CdHg4S2Se3 (P1, #1)
functional: r²SCAN
energy of mixing from CdHg4Se5 and CdHg4S5 in the I-4 structure: 4.952 meV/atom

AsC2Hf4In(11-20) surface (P-6m2, #187), t_film = 8.3 Å
functional: GGA-PBEsol
work function: 3.6 eV

Mn2TiSe4 (P-1)
functional: HSE
net magnetic moment: 1.4 μB/atom

Ti5CrRh4 (P4/mmm), (101) surface, 11.7 Å film
functional: r²SCAN
remark: doubtful
surface energy: 2.3 J/m2

IrZn8, (100) film, about 8 Å thick ({110} on the underlying cubic axes), with Hg for the outermost Zn
functional: GGA-PBEsol
work function: 4.4 eV

dimanganese boride (Mn2B) (I4/mcm, #140), (100) facet, t_film = 5.0 Å
functional: r²SCAN
density of states within about 0.2 eV of the Fermi level: 0.472 states/eV per atom
spin polarisation near the Fermi level: 17.35 %
largest spin moment on one atom: 3.448 μB

Ge3Pb (P-4m2, #115), Vac(Ge)^0 center (next to 2 Ge and 2 Pb), 32-site supercell, μ_Ge at the Ge-rich limit
functional: GGA-PBEsol
formation energy: 0.9 eV

Cl2H3Rb5 (C2/m, #12)
functional: HSE12s
mean electron effective mass: 0.69 m_e

BeZnSi2P4 (I-4), Cd substituting for Zn, 1 in 5
functional: HSE
remark: doubtful: it includes the strain energy of another functional's geometry
substitution energy: 0.8 eV

S5SeZn6 (P31m, #157), Vac(S)^0 center (site 1 of 2), 36-atom host supercell
functional: r²SCAN
mean outward shift of the defect site's first shell of neighbours: -0.221 Å
largest shift of a host atom: 0.547 Å

BiS2SbSc4 (C2/c, #15)
functional: PET-OMAD-S (machine-learned potential)
shear modulus (Hill average): 43.41 GPa
Young's modulus (Hill average): 108.8 GPa
highest zone-centre vibration of the computed cell: 281.4 cm⁻¹
energy of mixing from Sc2SbS and Sc2BiS in the Pmmn structure: 2.346 meV/atom
Poisson's ratio (Hill average): 0.253
longitudinal speed of sound in a polycrystal: 4.857 km/s

Cd3S3SeZn (Cm, #8)
functional: Stillinger-Weber (force field)
bulk modulus: 65 GPa